Computed values

At the r2SCAN-L level, Hf2V4AsP (Amm2, #38) (1/1 superlattice) (remark: doubtful: it includes the strain energy of another functional's geometry) shows an energy of formation of -0.64 eV per atom.
At the r2SCAN level, HfCoNiSi3 (R3m, #160) shows an energy of formation of -0.49 eV per atom.
At the PBEsol level, C49 TiSi2 (Cmcm) shows a density of states within about 0.4 eV of the Fermi level of 0.283 states/eV per atom.
At the PET-OMAD-S (machine-learned potential) level, Ta5Nb5Ru2 (P2/c, #13) (2/2 superlattice) shows a volume of 16.8 Å³ per atom.
According to PBEsol, Ir2Co2SiGe (P4mm, #99) (1/1 superlattice) has an energy of formation of -0.27 eV per atom.
At the r2SCAN level, Zr8Co2IrPt (P4212) (2 + 2 superlattice) shows a density of states within about 0.4 eV of the Fermi level of 1.137 states/eV per atom.
According to PBEsol, Ni4GeSi (P4/mmm) has a volume of 12.6 Å³ per atom.
According to PET-OMat-S (machine-learned potential), Sr2Ni4GaGe (P21/m) (2 + 2 superlattice) has an energy of formation of -0.37 eV per atom.